DFT results

compound & space group & system & method & remark & E$_{f}$ [eV] \\
\hline
InGa6Sb7 & P1 & neutral In-on-Sb antisite (site 7 of 7), 28-atom cell, from the pure elements & PET-OMat-S (machine-learned potential) & - & 1.1 \\
Zr$_{2}$Cr$_{3}$Si & No. 194 & neutral vacancy on the silicon sublattice, 36-atom cell, from the pure elements & DFT (r2SCAN) & - & 4.9 \\
Y2Ga3Al3 & R-3m & neutral Y-on-Al antisite, 32-atom cell, from the pure elements & hybrid DFT (HSE06) & doubtful: it includes the strain energy of another functional's geometry & 1.0 \\
SrCa2In2Ge & Cmcm & neutral Ge vacancy, 36-atom cell, from the pure elements & r²SCAN+D3(BJ) & - & 2.1 \\
CaMg$_{2}$Zn$_{9}$ & No. 12 & neutral vacancy on the magnesium sublattice, 36-atom cell, from the pure elements & hybrid DFT (HSE06) & doubtful: it includes the strain energy of another functional's geometry & 1.3 \\
Ti3C2O & C2/m & neutral C vacancy (site 3 of 3), 36-atom cell, from the pure elements & DFT (PBEsol) & - & 1.7 \\
Fr5HF4 & I4/m & neutral F vacancy, 30-atom cell, from the pure elements & DFT (r2SCAN) & - & 6.0 \\
Sn$_{4}$PtS$_{9}$Se & No. 156 & neutral vacancy on the tin sublattice (site 3 of 4), 45-atom cell, from the pure elements & optPBE-vdW & doubtful: it includes the strain energy of another functional's geometry & 3.0 \\
Cd$_{8}$S$_{7}$Se & No. 25 & neutral vacancy on the sulfur sublattice (site 2 of 5), 32-atom cell, from the pure elements & PET-OMat-S (machine-learned potential) & - & 2.8 \\
KAgCdS$_{2}$ & No. 13 & neutral vacancy on the potassium sublattice, 30-atom cell, from the pure elements & DFT (LDA) & doubtful: it includes the strain energy of another functional's geometry & 3.6 \\
BaLaNiBiO$_{6}$ & No. 8 & neutral vacancy on the oxygen sublattice (site 3 of 4), 30-atom cell, from the pure elements & r²SCAN+rVV10 & doubtful: it includes the strain energy of another functional's geometry & 1.0 \\
Mg$_{5}$Ag$_{6}$Al & No. 12 & neutral vacancy on the magnesium sublattice (site 1 of 3), 24-atom cell, from the pure elements & SevenNet-l3i5 (machine-learned potential) & - & 1.0 \\
Na$_{2}$CS$_{3}$ & No. 15 & neutral sulfur antisite on the carbon site, 36-atom cell, from the pure elements & DFT (PBEsol) & - & -0.3 \\
CdHgZnTe3 & P3m1 & neutral Te vacancy (site 1 of 6), 36-atom cell, from the pure elements & DFT (r2SCAN) & - & 1.9 \\
SrZrPd2 & P4/mmm & neutral Sr vacancy, 32-atom cell, from the pure elements & SevenNet-l3i5 (machine-learned potential) & - & 0.5 \\
AuAg$_{4}$Al & No. 65 & neutral vacancy on the silver sublattice (site 1 of 2), 36-atom cell, from the pure elements & DFT (r2SCAN) & - & 0.7 \\
ZnAl$_{4}$O$_{7}$ & No. 15 & neutral zinc antisite on the aluminum site (site 2 of 2), 48-atom cell, from the pure elements & DFT (PBEsol) & doubtful: the cell isn't fully relaxed & 6.2 \\
W$_{2}$Rh$_{3}$Zn & No. 123 & neutral tungsten antisite on the zinc site, 24-atom cell, from the pure elements & hybrid DFT (HSE06) & doubtful: it includes the strain energy of another functional's geometry & 1.2 \\
MgTiRh$_{4}$Zn$_{2}$ & No. 123 & neutral vacancy on the zinc sublattice (site 2 of 2), 32-atom cell, from the pure elements & hybrid DFT (HSE06) & doubtful: it includes the strain energy of another functional's geometry & 3.4 \\
LaHCl$_{2}$ & No. 160 & neutral vacancy on the lanthanum sublattice, 28-atom cell, from the pure elements & rVV10 & - & 8.4 \\
Na$_{2}$SnF$_{6}$ & No. 136 & neutral fluorine interstitial, 36-atom cell, from the pure elements & DFT (r2SCAN) & - & 0.6 \\
HfTa$_{2}$C$_{2}$ & No. 71 & neutral vacancy on the tantalum sublattice, 35-atom cell, from the pure elements & DFT (LDA) & doubtful: it includes the strain energy of another functional's geometry & 5.4 \\
Mg$_{2}$CdZn$_{4}$O$_{7}$ & No. 160 & neutral vacancy on the zinc sublattice (site 1 of 4), 42-atom cell, from the pure elements & r²SCAN+D3(BJ) & - & 6.4 \\
Hf$_{3}$TaC$_{2}$N$_{2}$ & No. 65 & neutral vacancy on the tantalum sublattice, 32-atom cell, from the pure elements & DFT (LDA) & doubtful: it includes the strain energy of another functional's geometry & 3.3 \\
La2PtAuZn4 & Amm2 & neutral Pt-on-La antisite (next to 3 Au and 10 Zn), 32-atom cell, from the pure elements & DFT (r2SCAN) & - & 1.8 \\
YScPd & No. 157 & neutral scandium antisite on the yttrium site, 27-atom cell, from the pure elements & MACE-MPA-0 (machine-learned potential) & - & 0.2 \\
Hf$_{5}$Ti$_{3}$C$_{8}$ & No. 1 & neutral vacancy on the titanium sublattice (site 1 of 3), 48-atom cell, from the pure elements & DFT (PBEsol) & - & 9.5 \\
RbKCaH$_{4}$ & No. 107 & neutral vacancy on the calcium sublattice, 35-atom cell, from the pure elements & DFT (r2SCAN) & - & 7.2 \\
Nb14MoIn & P4/mmm & neutral H interstitial, 32-atom cell, from the pure elements & DFT (PBEsol) & - & -0.5 \\
InGa$_{5}$N$_{5}$As & No. 8 & neutral vacancy on the nitrogen sublattice (site 1 of 5), 36-atom cell, from the pure elements & DFT (LDA) & doubtful: it includes the strain energy of another functional's geometry & 2.2 \\
SrPt$_{4}$ZnSb & No. 2 & neutral vacancy on the platinum sublattice (site 2 of 4), 42-atom cell, from the pure elements & SOGGA & doubtful: it includes the strain energy of another functional's geometry & 2.4 \\
Ti$_{2}$PtAl$_{3}$ & No. 74 & neutral oxygen interstitial, 24-atom cell, from the pure elements & MACE-MPA-0 (machine-learned potential) & - & -3.0 \\